Cu2O(100) with 5.6 bridging OH per nm² (a model of copper's native oxide), reaction [C2H5O]* + Hf(NMe2)4 → NMe2* + [C2H5O]Hf(NMe2)3 (Hf(NMe2)4 = tetrakis(dimethylamido)hafnium) at a full inhibitor layer of ethanol (bound by EtOH + OH* → C2H5O* + H2O; 5.6 per nm²), 1.43 nm² cell, gas at 10 Pa by transition-state theory on r²SCAN+rVV10 (remark: not checked against measurements; a higher saddle may lie on the way; from a constrained structure, not a true saddle; with estimated vibrations) => activation energy of the reaction from the adsorbed state, from the local Arrhenius slope at 250 °C 1.99 eV, log10 of the pre-exponential factor for the reaction from the adsorbed state in s⁻¹ at 250 °C 9.9, log10 of the forward rate constant from the adsorbed state (s⁻¹) at 250 °C -9.2, decadic logarithm of the reaction probability per incident molecule at 250 °C -23.7
wurtzite AlN in P63mc, interstitial Ni, charge +2, 2 unpaired electrons, no free-carrier scattering, 1e20 defects/cm³, averaged over directions by HSE06 (partly with r²SCAN force constants) + T-matrix and Boltzmann transport (remark: the same calculation in r2SCAN missed its lab check on dopants that give free carriers; the defect's scattering is probably a little low; leaves out scattering by the defect's spin or reorientation) => κL reduction at 300 K 55 %, excess thermal resistivity at 300 K 3.6 m K/kW
the reaction Si2H6* → 2 SiH3* on Si-terminated NiSi2(111) by optB88-vdW//rev-vdW-DF2 (remark: the same calculation in rev-vdW-DF2 missed its lab check; a lower path, on which other bonds change too, may exist) => barrier height from the adsorbed reactant to the transition state 0.92 eV, transition-state energy relative to the gas-phase reactant 0.49 eV
elementary step SiHBr2* → SiHBr* + Br* over the silicon-terminated (021) facet of C49-phase TiSi2 (axis convention a < c < b) by harmonic transition-state theory on r²SCAN+rVV10//rev-vdW-DF2 (remark: the same calculation in rev-vdW-DF2 missed its lab check on barriers; the surface itself rearranges; no saddle, as the path falls straight to the products) => decadic logarithm of the forward rate coefficient in s⁻¹ at 200 °C 10.4, decadic logarithm of the forward rate coefficient in s⁻¹ at 300 °C 10.7, decadic logarithm of the forward rate coefficient in s⁻¹ at 400 °C 11.0, common logarithm of the rate constant of the back reaction in s⁻¹ per site, at 300 °C and unit coverages 4.5
diamond cubic Si, Zn–Zn complex (Zn_Si–Zn_Si), charge -1, spin 1/2, about C2h symmetry, nucleus: Si with 1 Zn at 2.33 Å and 3 Si at 2.33 to 2.36 Å, 4.02 Å from the atom with the most spin, mean of 2 alike by DD-PBE0 on HSE06 geometries (remark: probably depends on the cell's size; rough, as it's sensitive to the k-mesh; the isotropic part lacks core polarization) => ²⁹Si Fermi contact term 6.90 MHz, b(²⁹Si) (A∥ = a + 2b) -0.79 MHz
gas-phase reaction Al(CH3)3 + SiCl(OSiH3)3 → Al(CH3)2Cl + Si(CH3)(OSiH3)3, second reactant: a molecular model of a chloride; surface modeled: silica by CCSD(T)//ωB97X-D3(BJ) (remark: not checked against measurements) => molar reaction enthalpy ΔrH at T = 298 K -81.4 kJ mol⁻¹
near-interface O vacancy with added NH, for a-HfO2 on a-InGa3Zn2O8, 0.2 Å from interface 1 on the amorphous HfO2 side by r2SCAN (remark: one site in one model; shallow levels aren't counted; the passivant doesn't stay bonded at the defect; includes a wider rearrangement of the stack) => stable charge state q for any EF in the a-InGa3Zn2O8 gap 4 e
Co(CO)(NO)* on Co(0001) by r²SCAN+rVV10//rev-vdW-DF2 (remark: the same calculation in rev-vdW-DF2 missed its lab check; a ligand is bound by another atom than usual) => formation energy relative to Co(s), CH4(g), H2O(g), NH3(g) and H2(g) 4.25 eV
polar orthorhombic (Pca21) Hf0.5Zr0.5O2 with Ge on 3.12% of the cation sites and uncompensated vacancies on 1.56% of the O sites, stress-free, one quasi-random Zr16Hf15GeO63 cell, uniform polarization reversal through the tetragonal structure by r²SCAN+rVV10 => saddle-point volume per cation site 33.63 Å^3, theoretical E_gap (at the transition state) 3.21 eV
Zn0.67Mg0.33O in the NaCl (B1) structure with 2.08% germanium on the metal sites and compensating metal vacancies on 2.08% of them, fully relaxed Zn30Mg16GeO48 supercell, one special quasi-random structure by HSE06 on r²SCAN+rVV10 geometries (remark: the same calculation in r2SCAN+rVV10 missed its lab check) => energy above the wurtzite phase 80.4 meV per formula unit
transition state in the aqueous cleavage of the Ge-Si bond of GeH(SiH3)2-SiH3 (a cluster model of SiGe) by HF, 3 further explicit waters, etchant at 1 mol/L, direct path with no adduct; at this point: Ge-F forms, Ge-Si breaks and 4 H transfers by B3LYP-D4/C-PCM => Ge–Si distance to the leaving group 3.259 angstrom, magnitude of the imaginary vibrational frequency 706 1/cm, forming Ge–F bond distance 1.900 angstrom, attack angle relative to the bond to the leaving group 177 deg
gaseous TiCl2(NH3), name: amminedichlorotitanium by ωB97M-V//ωB97X-D3(BJ) (remark: not checked against measurements; spin-contaminated) => EA_vert 0.32 eV
gaseous InHCl, name: chlorohydridoindium by PBE0-D3(BJ)//ωB97X-D3(BJ) (remark: not checked against measurements) => ionization energy without geometry relaxation 8.44 eV, AIE 7.41 eV, EA_vert 1.63 eV, adiabatic EA 2.11 eV, anion VDE 2.39 eV
amorphous InGaZnO4 of low density (5.53 g/cm³), Ga atom (bonded to 4 O at 1.81 to 1.90 Å), defect-free, quenched sample 4 by r²SCAN with semicore states (remark: such values missed their lab check; a learned potential made the glass) => ⁷¹Ga quadrupolar coupling constant C_Q 17.0 MHz
gas-phase dissociation VO(OMe)⁻ → VO + OCH3⁻ by ωB97M-V//ωB97X-D3(BJ) (remark: not checked against measurements) => 0 K dissociation energy 3.77 eV
180° wall between polar domains on the (21-30) plane of wurtzite Al0.500Sc0.500N, IDB* domain wall, kink-to-kink distance 2½ cells, step carried by the kinks already present, one random site decoration over 216 sites by r²SCAN+rVV10 => unit-cell parameter a in the single-domain state 3.376 angstrom, c-axis lattice constant of the single-domain state 4.856 angstrom
decomposition of surface-bound CCHCHO to surface-bound CCHCO and hydrogen adatom on Ir(111) by harmonic transition-state theory on RPBE//rev-vdW-DF2 => decadic logarithm of the forward rate coefficient in s⁻¹ at 200 °C 8.8, decadic logarithm of the forward rate coefficient in s⁻¹ at 300 °C 9.6, decadic logarithm of the forward rate coefficient in s⁻¹ at 400 °C 10.2, common logarithm of the rate constant of the back reaction in s⁻¹ per site, at 300 °C and unit coverages 6.6
O-covered Mo(110) (0.50 ML, threefold sites, 2×1), C atom (in C3H3N2; bonded to 2 N, and to 2 Mo of the surface) of reacted imidazole (split into C3H3N2 (on Mo) and H (on Mo)), areal coverage of 0.89 per square nanometer by PBEsol ΔSCF on r²SCAN+rVV10 geometries (remark: not checked against measurements; other products may be lower) => core-level C 1s binding-energy shift (relative to C bonded to H and 2 N in gaseous imidazole, after adding the adsorbate-free surface's work function) -1.48 eV
Mn cluster (n = 2) deposited on α-cristobalite SiO2(101) with 4.9 Q³ (single) silanols per nm², unreacted on the surface by r²SCAN+rVV10 (remark: this method missed its lab check; the heaped form may be barely stable, or a saddle; its magnetic state differs between methods) => energy of the heaped or upright form less the flat-lying form 0.36 eV
amorphous indium gallium oxide with an atomic In:Ga ratio of 1:5, O atom (bonded to 3 Ga; 2.76 Å from the defect) at interstitial H (charge -1; as a hydroxyl; nearest metals Ga at 2.5 Å, In at 2.5 Å, Ga at 2.5 Å, Ga at 2.8 Å and In at 2.9 Å) by LAK on r²SCAN geometries (remark: such values missed their lab check; a learned potential made the glass; metals trap two of the electrons, and in HSE06 such forms are almost never as stable as charge +1) => ¹⁷O quadrupole coupling C_Q (eQV_zz/h) 5.25 MHz
(-111)-oriented monoclinic HfO2 after surface hydroxylation (2.3 × 10¹⁴ terminal and 2.3 × 10¹⁴ bridging OH groups/cm²), C atom (bonded to 3 H and N; one of 10 alike) of intact adsorbed Ta(NMe2)5, areal coverage of 0.76 per square nanometer by PBEsol ΔSCF on r²SCAN+rVV10 geometries (remark: its lab check passed, but had no case like this; at best metastable, as a reacted form is lower) => C 1s core ionization energy (relative to the vacuum level of the surface with no adsorbate, calibrated using one experimental peak) 290.23 eV
amorphous indium zinc oxide with an atomic In:Zn ratio of 2:1, H atom (neighbours In at 1.75 Å (which has 4 O), In at 1.92 Å (5 O); nearest O at 2.40 and 2.50 Å) at interstitial H (charge -1; as H on metal; nearest metals In at 1.8 Å, In at 1.9 Å, Zn at 2.9 Å, In at 3.0 Å and Zn at 3.4 Å) by LAK on r²SCAN geometries (remark: such values missed their lab check, which had only other elements; a learned potential made the glass; usually not the lowest form at this charge) => ²H quadrupolar coupling constant (C_Q) 0.087 MHz, asymmetry parameter of the nuclear quadrupole interaction 0.11
non-crystalline In2O3, O atom (bonded to 4 In; to 3 In without the defect; 2.83 Å from the defect) at an O vacancy holding two H (charge 0; as two H on metals; the missing O was bonded to 4 In; nearest metals In at 2.0 Å, In at 2.1 Å, In at 2.9 Å, In at 3.2 Å and In at 3.6 Å) by r2SCAN (remark: not checked against measurements; a learned potential made the glass; the structure isn't a minimum in HSE06; with the core hole its sign may differ) => O 1s BE shift (initial state only) vs. mean O BE of the defect-free film 0.22 eV, change in the atom's initial-state O 1s binding energy on introducing the defect 0.28 eV
Cu–Br pair (neutral atoms, isolated), lowest state found, E(AB) − E(A) − E(B) by scalar-relativistic ωB97M-V (remark: not checked against measurements) => E_int at R = 0.6 Å 898.7 eV, E_int at R = 0.7 Å 525.6 eV, E_int at R = 0.8 Å 295.6 eV, E_int at R = 0.9 Å 169.6 eV, E_int at R = 1 Å 100.8 eV, E_int at R = 1.1 Å 61.27 eV
gas-phase ion-pair formation e⁻ + SiF2(OSiMe3) → SiF(OSiMe3)⁺ + F⁻ + e⁻ by ωB97M-V//ωB97X-D3(BJ) (remark: not checked against measurements) => thermodynamic threshold (T = 0 K) 10.14 eV
the gas-phase dissociative electron attachment e⁻ + AlMe2(OSiMe3) → AlMe2 + OSiMe3⁻ by r²SCAN-D4//ωB97X-D3(BJ) (remark: not checked against measurements) => thermodynamic threshold (T = 0 K) 2.83 eV
INT2 for Si–O bond cleavage in Si(OSiH3)2(OH)-OH (SiO2 cluster model) by aqueous HF2⁻, 3 further explicit waters, etchant at 1 mol/L, associative path; at this point: adduct by ωB97M-V/SMD//B3LYP-D4 => Wiberg bond order between the central Si and the leaving O 0.41, IAO partial charge of the central Si 1.91 e, q_IAO(leaving O) -0.73 e, WBI of the newly formed Si–F bond 0.48
Si0.5Ge0.5(100)-(2×1), with one Cl on each dimer atom, one impact of a neutral 25 eV Ar atom, incident along the normal, aimed at a point 0.1 Å from the highest atom, which is Cl, on a line that passes 0.10 Å from Cl 2.0 Å above the top and 0.75 Å from Ge at the top, slab at 0 K, depths below the host's highest atom, negative above it by r²SCAN molecular dynamics (remark: one trajectory, not a mean) => Ek(slab) after 63.9 fs 17.88 eV, Ek(slab) after 87.5 fs 11.68 eV, Ek(slab) after 129.2 fs 8.56 eV, Ek(slab) after 465.2 fs 6.47 eV
intermediate of the gas-phase ligand exchange TiF4 + Al(N(CH3)2)3 → Ti(N(CH3)2)F3 + Al(N(CH3)2)2F, S = 0, new bonds formed and old bonds not yet broken by ωB97X-D3(BJ) => scissile Ti–F bond distance 2.17 angstrom, Ti-F MBO (bond broken on reaction) 0.32, scissile Al–N bond distance 1.88 angstrom, Al-N MBO (bond broken on reaction) 0.74, r_Ti–N (bond formed during the reaction) 2.23 angstrom, Mayer bond order of the Ti–N bond formed in the reaction 0.49
amorphous indium zinc oxide with an atomic In:Zn ratio of 1:3, Zn atom (bonded to 4 O at 1.96 to 2.07 Å), defect-free, melt-quenched sample 4 by r²SCAN with semicore states (remark: such values missed their lab check; a learned potential made the glass) => ⁶⁷Zn quadrupole coupling C_Q (eQV_zz/h) 34.9 MHz
polar Pca2_1 HfO2(001) slab between the (111) faces of two platinum electrodes shorted together, 8 cation planes thick, fcc Pt strained to fit the film, abrupt single-domain model, polarization counted from cubic fluorite, at the interface that the polarization points toward by r²SCAN+rVV10 (remark: not checked against measurements; the electrode is strained by up to 6.2%; an electrode reconstructed) => d_int (last cation plane of the film to first plane of the electrode) 2.36 angstrom, intralayer buckling of the electrode's 1st layer 0.01 angstrom, Bader charge per unit area of the electrode half nearer the interface -2.74 e/nm², mean QTAIM charge of the outermost O atoms in the film -1.18 e, maximum height of the film's O atoms above its outermost cation plane 0.19 angstrom
substitutional B on a threefold-coordinated Si site with three Si neighbors near the HfO2/Si(001) interface, in the silicon, 0.6 Å away from interface 1 with HfO2, top (001) face by TASK (remark: one site in one model; one charge is only metastable; the same calculation in HSE06 missed its lab check) => -1/-2 trap level above the silicon valence band edge 1.55 eV